diamond cubic Si [Fd-3m], Ge on Si's site next to interstitial N, charge 0, spin 1/2, about Cs symmetry, nucleus: Si with 4 Si at 2.33 to 2.36 Å, 3.73 Å from the atom with the most spin, mean of 2 alike by DD-PBE0 on HSE06 geometries (remark: the isotropic part lacks core polarization) => ²⁹Si a_iso -20.6 MHz, ²⁹Si anisotropic HFCC A_aniso (A∥ = A_iso + 2A_aniso) -3.31 MHz
4H-silicon carbide [P6_3mc], defect pair of an interstitial N atom and an interstitial N atom, 4H polytype, charge -1, spin 1/2, about C1 symmetry, nucleus: Si with 4 C at 1.84 to 1.89 Å, 2.52 Å from the atom with the most spin by PBEsol on HSE06 geometries (remark: this charge is never the stable one; the isotropic part lacks core polarization) => ²⁹Si a_iso -92.7 MHz, ²⁹Si anisotropic HFCC A_aniso (A∥ = A_iso + 2A_aniso) -8.94 MHz